First-principles data

1. AgCd2InS4 in I-42m, -4.5% biaxial strain in the (001) plane: DFT-r2SCAN (remark: doubtful) average ε$_{∞}$ 6.116, orientationally averaged refractive index in the long-wavelength limit 2.473